First-principles data

r²SCAN+rVV10 gives the reaction N(g) → N(surface) on Mo(100) slab, initially bare, with N surface coverage of 7.6 atoms per square nanometre (0.79 nm^2 surface supercell) (remark: this method missed its lab check; r2SCAN+rVV10's magnetism here may be an artefact) a mean reaction energy (from zero up to this coverage) of -7.01 eV.

rev-vdW-DF2//r²SCAN+rVV10 gives the reaction H2O(g) → O(surface) + H2(g) on Al(100) slab, initially bare, with O surface coverage of 3.1 atoms per square nanometre (1.27 nm^2 surface supercell) (remark: r2SCAN+rVV10 missed its lab check; a rebuilt layer, which a real surface needn't reach) a mean reaction energy (from zero up to this coverage) of -2.16 eV.

rev-vdW-DF2//r²SCAN+rVV10 predicts that the reaction F(g) → F(surface) on silicon (100) surface, initially bare with p(2×2) buckled dimers, with 8.5 × 10¹⁴ F atoms/cm² adsorbed (1.18 nm^2 surface supercell) (remark: r2SCAN+rVV10 missed its lab check on metals; a rebuilt layer, which a real surface needn't reach) has a mean reaction energy (from zero up to this coverage) of -5.65 eV.

rev-vdW-DF2//r²SCAN+rVV10 predicts that the reaction HCl(g) → HCl(surface, split or whole) on hydroxyl-terminated anatase TiO₂(001) (4.7 μ1-OH nm⁻²) after HCl adsorption at 6.2 nm⁻² (1.28 nm^2 surface supercell) (remark: not checked against measurements) has a mean reaction energy (from zero up to this coverage) of -0.75 eV and a mean reaction energy (from 4.7 per nm² up to this coverage) of -0.35 eV.